Te-doped Si3Ge (P-4m2, 0.694% of Si sites substituted, 2.5×10²⁰ cm⁻³) (ordered alloy, periodic array of neutral dopants, site beside 2 Si and 2 Ge, at the undoped r2SCAN lattice, a competing form, moved to the site beside 4 Si, site symmetry -42m) was studied in r2SCAN meta-GGA (remark: not checked against measurements), where its energy relative to the preferred form with site symmetry mm2 equals 0.22 eV, its mean nearest-neighbor distance of Te equals 2.655 Å and its displacement of Te from the lattice site equals 0.00 Å.
hexagonal 2H-MoTe2 (P63/mmc) with Mo sites 4.17% occupied by Ru (5.4×10²⁰ dopants/cm³) (bulk layered crystal, periodic array of neutral dopants, at the undoped r2SCAN+rVV10 lattice, a competing form, site symmetry -6m2) was studied in r2SCAN+rVV10 (remark: not checked against measurements), where its energy relative to the preferred form with site symmetry mm2 equals 0.23 eV, its mean nearest-neighbor distance of Ru equals 2.668 Å, its displacement of Ru from the lattice site equals 0.00 Å and its magnetic moment per dopant equals 1.98 μB.